compound	space group	case	theory	result
Si2TeSe	Pm	(11-1) surface	DFT (PBEsol)	E_surf 0.27 J/m2
MgO₂	Pa-3	-	r2SCAN meta-GGA	r2SCAN-BTE phonon thermal conductivity at room temperature, maximised over all directions 39.42 W/mK; lattice thermal conductivity enhancement on isotopic purification at room temperature (r2SCAN) 6.45 %
Ga2Se5	C2/m	-	r2SCAN+D4	formation energy from the elements -0.46 eV per atom
BeGeAsP	Cc	-	r2SCAN meta-GGA	ρ 4.19 g cm⁻³; energy relative to competing phases 3 meV atom⁻¹; cohesive energy 3.77 eV per atom